- WIn2AsO8 (Cmmm), constrained to the WIn2SbO8 lattice: PET-MAD-S 1.6 (machine-learned potential) lowest ω_opt(Γ) (< 0 if imaginary) -272.8 cm-1
- Mo4CuAl3 intermetallic (P3m1): BLYP D(E) averaged from about 0.2 eV below to about 0.2 eV above E_F 0.798 states/eV per atom
- LiCuHgSiS4 (I-4): HSE06 electron effective mass 0.25 mₑ
- TaNb2AsP2 (Imm2): HSE06 atomic volume 16.2 Å3/atom
- Au2GeS3 (Cmc21): r²SCAN hole effective mass m_h* harmonically averaged over directions 0.678 mₑ
- AsSeI (P3m1): LDA hole effective mass m_h* harmonically averaged over directions 0.505 mₑ
- barium manganese tin antimonide (BaMnSnSb) (Cmcm): PBEsol atomic volume 27.4 Å3/atom
- RuNiMgGa intermetallic (F-43m): r²SCAN atomic volume 13.2 Å3/atom
- Rh2Ge (P-62m): LDA calculated electronic band gap 0.00 eV
- LuScAs2O8 (I-4m2): mBJ (remark: doubtful) hole effective mass m_h* harmonically averaged over directions 4.600 mₑ
- LiCo2Si (Fm-3m): mBEEF calculated electronic band gap 0.00 eV
- Ga3AlP3Sb (Cm): r²SCAN calculated electronic band gap 0.97 eV
- MnFe2Ga3 intermetallic (Cmmm): r²SCAN a 3.743 Å, b-axis length 11.33 Å, unit-cell edge length c 3.741 Å, density ρ 7.862 g cm⁻³, mean nearest-neighbor separation 2.624 Å
- calcium scandium antimonide (CaScSb) (P4/nmm): PBEsol atomic volume 26.3 Å3/atom
- SbGa3N2As2 (P3m1): HSE06 calculated electronic band gap 0.00 eV
- ZnHOF (R3m), input geometry with Cm symmetry: HSE06 calculated direct band gap 5.152 eV
- YWN3 (Pm): EV93 hole effective mass m_h* harmonically averaged over directions 0.421 mₑ
- TiIrRh2 intermetallic (P4/mmm): WC D(E) averaged from about 0.4 eV below to about 0.4 eV above E_F 0.848 states/eV per atom
- 8H-carborundum, uniaxially strained by +3% along [1-100], zero transverse strain: HSE06 calculated direct band gap 3.777 eV [measured: unstrained SiC (cubic, F-43m): smallest direct gap = 6.0 eV (300 K)]
- InGa6P5As2 (R3m): HSE06 calculated direct band gap 1.234 eV
- scandium titanium nitride (ScTi2N) (Cmmm): SOGGA11 D(E) averaged from about 0.2 eV below to about 0.2 eV above E_F 0.910 states/eV per atom, mean Fermi velocity ⟨v_F⟩ 2.468 10⁵ m/s, unscreened plasma energy averaged over polarisation directions 3.522 eV, orientationally averaged ρλ figure of merit 11.70 10⁻¹⁶ Ω m²
- barium lead strontium oxide (Ba2PbSrO4) (P4/mmm): HSE06 hole effective mass m_h* harmonically averaged over directions 0.212 mₑ
- lead silicide (Pb5Si3) (Amm2): HSE06 lowest ω_opt(Γ) (< 0 if imaginary) -26.85 cm-1
- MgCdHgMnO4 (Cm), constrained to the MgCdHgZnO4 lattice: PBEsol+DMFT calculated electronic band gap 0.58 eV
- WTaS3Se (P3m1): r2SCAN-L (remark: doubtful: it includes the strain energy of another functional's geometry) ΔE_f -0.80 eV per atom
- Li3ErBi2 intermetallic (P-3m1): HSE06 atomic volume 22.3 Å3/atom
- Nb3Cu intermetallic (Cmmm), constrained to the Nb3Pd lattice: HSE06 D(E) averaged from about 0.2 eV below to about 0.2 eV above E_F 0.699 states/eV per atom, mean Fermi velocity ⟨v_F⟩ 4.646 10⁵ m/s
- cadmium mercury selenide (Cd4HgSe5) (R3m), P = 2 GPa: Stillinger-Weber (force field) (remark: without LO-TO splitting) top zone-centre optical mode 266 cm-1
- Hf3STe5 (P3m1): HSE06 calculated electronic band gap 0.00 eV
- lanthanum bismuth aluminum oxide (LaBiAl2O6) (R3), +3% biaxial strain in (0001), no Poisson relaxation: HSE06 calculated direct band gap 4.614 eV
- strontium mercury oxide (Sr2HgO3) (I4/mmm): SevenNet-l3i5+D3(BJ) (machine-learned potential) ΔE_f -2.04 eV per atom
- barium titanium manganese selenide (Ba2TiMnSe6) (P-3m1), (0001) biaxial strain, ε = +1.5%: r²SCAN (remark: not the ground state; without LO-TO splitting) top zone-centre optical mode 301 cm-1